DFT results

Q: What does hybrid DFT (HSE06) give for a vanadium atom occupying a tin lattice site in monoclinic SnLa2BaO6 [P21/c] (1 in every 4 substituted)?
A: The theoretical largest energy gap near the Fermi level is 3.206 eV, the theoretical energy gap between occupied and unoccupied states is 3.206 eV, the net spin magnetisation per cell is 1 μ_B and the maximum local spin moment is 0.856 μ_B.